First-principles data

According to WC, AlInSb2 [Pmn2_1, #31] ((100) biaxial strain, ε = +1.5%) has a calculated electronic band gap of 0.16 eV.
At the r2SCAN meta-GGA level, InAu3 [Fm-3m, #225] shows a ρ of 15.80 g/cm³, an average nearest-neighbor distance of 2.888 angstrom, a unit-cell parameter a of 6.669 angstrom and an average nearest-neighbor distance at the 8-coordinate In site of 2.888 angstrom.
According to DFT (PBE), a free-standing 2D crystal of BiSbS3 (both in-plane lattice constants changed by -0.8%) has an average nearest-neighbor distance of 2.748 angstrom, a thickness excluding van der Waals radii of 6.635 angstrom, a shortest Bi nearest-neighbour distance of 2.730 angstrom and a longest Bi–neighbour distance in the first coordination sphere of 2.983 angstrom.
At the DFT (PBEsol) level, TaNbP2 [Pmm2] shows a unit-cell parameter a of 3.286 angstrom, a lattice constant b of 3.317 angstrom, a c-axis length of 5.693 angstrom, a ρ of 8.986 g/cm³ and an average nearest-neighbor distance of 2.519 angstrom.
At the GFN1-xTB (tight binding) level, NbTi4N5 [C2/m, #12] (-2% [100] uniaxial strain) shows a mean atomic volume of 8.5 Å3/atom.
At the SCAN level, TiHfSi4 [F222, #22] shows a calculated electronic band gap of 0.00 eV.
At the CHGNet 0.3.0 (machine-learned potential) level, ZrSi2O6 [C222, #21] ([001]–[100] shear strain: +1.5%) shows a strain energy per atom of 0.217 meV per atom and a shear stress component of 0.283 GPa.
At the SevenNet-0 (machine-learned potential) level, AgIn5S8 [F-43m] (+2% biaxial strain in the (001) plane) shows a strain energy per atom of 1.737 meV per atom and a ⟨σ∥⟩ (tension positive) of 0.570 GPa.